DFT results

## monoclinic hafnium dioxide (No. 14), (Ca_Hf + v_O) complex, charge -1, spin 1/2, on the O site with 3 Hf at a mean 2.08 Å, about C1 symmetry, nucleus: O with 4 Hf at 2.08 to 2.25 Å, 4.92 Å from the atom with the most spin
DD-PBE0 on HSE06 geometries results
remark: the sign means little, as η is near 1
quadrupolar coupling constant χ of oxygen-17: -0.74 MHz